DFT results

Formula & Space group & Theory & Result \\
\hline
1T-CoTe$_{2}$ & - & r²SCAN+rVV10 & electrons per atom (filled shells, Co 3d) 8.0; band centre from the Fermi level (filled shells, Co 3d) -1.63 eV; electrons per atom (filled shells, Te 5s) 1.9; band centre from the Fermi level (filled shells, Te 5s) -11.52 eV; electrons per atom (filled shells, Te 5p) 4.2; band centre from the Fermi level (filled shells, Te 5p) -3.34 eV \\
Y$_{4}$PdSeS$_{2}$ & P2/m & r2SCAN & electrons per atom (filled shells, Y 4d) 2.1; electrons per atom (filled shells, Pd 4d) 9.3; band centre from the Fermi level (filled shells, Pd 4d) -3.51 eV; electrons per atom (filled shells, Se 4p) 4.6; band centre from the Fermi level (filled shells, Se 4p) -4.81 eV; electrons per atom (filled shells, S 3p) 4.6 \\
YHfSbO6 & P-31c & r2SCAN & electrons per atom (filled shells, Sb 5p) 1.0; band centre from the valence band top (filled shells, Sb 5p) -4.16 eV; electrons per atom (filled shells, O 2p) 5.0; band centre from the valence band top (filled shells, O 2p) -1.82 eV \\
MgRu4Si3 & P4/mmm & r2SCAN & electrons per atom (filled shells, Ru 4d) 7.7; band centre from the Fermi level (filled shells, Ru 4d) -2.57 eV; electrons per atom (filled shells, Si 3p) 2.7; band centre from the Fermi level (filled shells, Si 3p) -4.58 eV \\
MnTeSe$_{4}$ & P2/m & r²SCAN+rVV10 & electrons per atom (filled shells, Mn 3d) 5.3; band centre from the Fermi level (filled shells, Mn 3d) -3.55 eV; electrons per atom (filled shells, Te 5s) 1.9; band centre from the Fermi level (filled shells, Te 5s) -11.83 eV; electrons per atom (filled shells, Te 5p) 3.2; electrons per atom (filled shells, Se 4p) 4.4 \\
K$_{2}$UO$_{4}$ & I4/mmm & r2SCAN & electrons per atom (filled shells, K 3p) 6.0; band centre from the valence band top (filled shells, K 3p) -12.31 eV; electrons per atom (filled shells, U 6d) 1.7; band centre from the valence band top (filled shells, U 6d) -3.15 eV; electrons per atom (filled shells, U 5f) 2.5; band centre from the valence band top (filled shells, U 5f) -1.88 eV \\
BaPdGe & P2$_{1}$3 & r2SCAN & electrons per atom (filled shells, Ge 4p) 3.3; band centre from the Fermi level (filled shells, Ge 4p) -2.22 eV \\
NpPuS$_{3}$ & Pnma & r2SCAN & electrons per atom (filled shells, S 3p) 4.5; band centre from the Fermi level (filled shells, S 3p) -3.45 eV \\